formula	symmetry	theory	net magnetization [μB per atom]
BiNi2GaO6	R3	PBEsol+SOC	0.2